second transition state in the aqueous cleavage of the Hf-N bond of Hf(OH)3-NHHf(OH)3 (a cluster model of the oxidised surface of a nitride of Hf) by F⁻, 3 further explicit waters, etchant at 1 mol/L, a path on which the metal first binds the new group; at this point: Hf-N breaks by ωB97M-V/SMD//B3LYP-D4 → Hf-N Wiberg bond order (bond to the leaving group) 0.06, intrinsic atomic orbital charge on the central Hf 1.78 e, intrinsic atomic orbital charge on the leaving N -1.00 e